DFT results

| Formula | Symmetry | Theory | Formation energy [eV/atom] |
|---|---|---|---|
| Ba₂TbNbO₆ | I4/m | DFT-r2SCAN | -3.4 |
| TaCoNi₆ | P4/mmm | DFT-r2SCAN | -0.1 |